Crystal & Space group & System & Theory & Remark & Result \\
\hline
Ir_i in amorphous MgAl$_2$O$_4$ & - & charge state +1, averaged over cells & r²SCAN+rVV10 on r²SCAN geometries & not checked against measurements; a learned potential made the glass; a lower path may be missing & migration barrier over 10 Å from the lowest-energy site 2.77 eV \\
AlI$_3$ on Al/Rh-terminated RhAl(110) with 4.9 preadsorbed I atoms/nm² & - & cell cross-section 1.01 nm^2 & rev-vdW-DF2 & this method missed its lab check on clean surfaces; an adsorbed state may be short-lived & E$_{ads}$ (negative if bound) -0.64 eV \\
a-Ga-Zn-O (cation ratio Ga:Zn = 2:1) & - & O atom (bonded to 2 Ga and 1 Zn; 2.73 Å from the defect) at an O vacancy holding one H (charge -1; as H on metal; the missing O was bonded to 2 Ga and 1 Zn; nearest metals Ga at 1.8 Å, Ga at 1.9 Å, Ga at 3.1 Å, Ga at 3.1 Å and Zn at 3.3 Å) & LAK on r²SCAN geometries & such values missed their lab check; a learned potential made the glass; metals trap two of the electrons & C_Q (e²qQ/h) of ¹⁷O 4.12 MHz \\
SiO$_2$ (amorphous, surface OH: 4.1 nm⁻²) & - & band of the torsion of OH bonded to Si (one mode per cell) at the reacting site after the step O-H* + O-MoOCl3* → (O)2MoOCl2* + HCl (earlier: MoOCl4 binds at O-H and loses Cl as HCl), supercell cross-section 1.5 nm² & DFT-PBEsol & such values missed their lab check in r2SCAN+rVV10; one small patch, and a learned potential made the glass; another conformer than in r2SCAN+rVV10; the product may have lower forms; less sure, as it couples to atoms that were held & harmonic normal-mode frequency 490 cm^-1 \\
antipolar o-HfO$_2$ (Pbca) with 12.5% of cation sites occupied by Y and 6.25% by Mo & - & fully relaxed, single Hf$_{26}$Y$_4$Mo$_2$O$_{64}$ SQS & DFT (LDA) & not checked against measurements & relative energy with respect to the ferroelectric Pca2_1 phase -9.8 meV per formula unit \\
the aqueous oxidation of the Si-Si bond of SiH2(SiH3)-SiH3 (a cluster model of silicon) by HO2⁻ & - & no further explicit waters, etchant at 1 mol/L, multistep oxidation & PBE0-D3(BJ)/SMD//B3LYP-D4 & this method missed its lab check; the change with temperature is unreliable; with so few waters the barrier may be far off & base-10 logarithm of the per-bond Eyring rate in s⁻¹ at 80 °C and an etchant concentration of 1 mol L⁻¹ 7.2 \\
alpha-quartz germanium dioxide & P3$_1$21 & $\mathrm{V_{Ge}}$, M$_{tot}$ = 1 μ_B at q = -1, M$_{tot}$ = 0 μ_B at q = -2, metastable state at q = -1 & DD-r²SCAN & one charge is never the lowest (negative U); such values missed their lab check & lattice relaxation energy in charge state -1, starting from the relaxed structure of charge state -2 2.42 eV; lattice relaxation energy in charge state -2, starting from the relaxed structure of charge state -1 1.85 eV \\
a-In–Ga–Zn–O with cation ratio In:Ga:Zn = 5:1:6 & - & In atom (bonded to 6 O; 3.74 Å from the defect) at an O vacancy holding two H (charge 0; as two H on metals; the missing O was bonded to 1 In and 2 Zn; nearest metals Zn at 1.9 Å, In at 2.1 Å, Zn at 2.1 Å, Zn at 2.8 Å and Zn at 3.0 Å) & DFT-r2SCAN & such values missed their lab check, which had only other elements; a learned potential made the glass; includes a lasting rearrangement of the glass & C_Q (e²qQ/h) of ¹¹⁵In 122 MHz; EFG asymmetry parameter η 0.48 \\
otherwise H-covered Si(001)-2×1 with rebonded SB steps & - & reaction BCl3(g) → BCl2* + Cl* (dissociative adsorption) at the two atoms of the upper terrace's last dimer (bare Si and bare Si), 4.73 nm² cell & transition-state theory on RPBE//r²SCAN+rVV10 & r2SCAN+rVV10 missed its lab check on barriers; a bare dimer is flat rather than buckled in some state; a barrierless path may exist & log10 of the reaction rate per free site in s⁻¹ from the gas at 1 Torr and 400 °C -0.1; log10 of the reaction rate per free site in s⁻¹ from the gas at 1 Torr and 600 °C 0.5; log10 of the reaction rate per free site in s⁻¹ from the gas at 1 Torr and 800 °C 0.9; log10 of the reaction rate per free site in s⁻¹ from the gas at 1 Torr and 1000 °C 1.3 \\
amorphous InGaZnO4 with 6.9 OH per nm² & - & band of the symmetric C-H stretch of CH3 bonded to Al (2 modes per cell) at the reacting site after the step O-H* + AlMe3 → O-AlMe2* + CH4, 1.2 nm² cell & r²SCAN+rVV10 & such values missed their lab check in r2SCAN+rVV10; one small patch, and a learned potential made the glass; the product may have lower forms & ω$_{harm}$ (intensity-weighted mean) 2979 cm^-1; Morse-corrected vibrational frequency 2850 cm^-1; harmonic vibrational frequency upon H-to-D isotopic substitution 2140 cm^-1 \\
first transition structure for solution-phase (water) oxidation of the Si–Si linkage of SiH(OH)$_2$–SiH$_3$, a silicon cluster model, by ClO⁻ & - & 3 further explicit waters, etchant at 1 mol/L, multistep oxidation; at this point: Si-O forms & B3LYP-D4/C-PCM & - & interatomic distance r(Si-Si) for the bond to the departing group 2.352 Å; magnitude of the imaginary wavenumber 68 cm^-1; silicon–oxygen separation along the forming bond 2.827 Å; bond angle between the attacking and departing groups 75 deg \\
polar orthorhombic (Pca21) ZrO2 with uncompensated vacancies on 1.56% of the O sites & - & (001) film at 0% biaxial strain, Zr32O63 cell, uniform polarization reversal through the tetragonal structure & DFT (LDA) & not checked against measurements & polarization switching barrier 42.0 meV per formula unit; energy difference between the reversed and initial states at fixed dopant positions 0.2 meV per formula unit; spontaneous polarization P$_s$ (half the switched charge along c) 57.6 μC cm⁻² \\